HSE06@PBE run on (111)-oriented β-magnesium silicide surface, film 18.3 angstroms in thickness finished: E_vac − E_CBM = 2.67 eV